Computed values

Within r2SCAN+rVV10, an inhibitor layer of (dimethylamino)trimethylsilane (bound by SiMe3(NMe2) → SiC5H14N* + ½ H2) on bare copper(111) (1.48 nm² cell) (remark: this method missed its lab check on layers' densities and losses; the full layer is unfavourable at 200 °C and 100 Pa; the full layer's count is a toss-up; this layer may not form) is found to have a ΔE per molecule added, θ = 2 → 2.7 nm⁻² of 0.41 eV and a ΔE per molecule added, θ = 2.7 → 3.4 nm⁻² of 1.70 eV.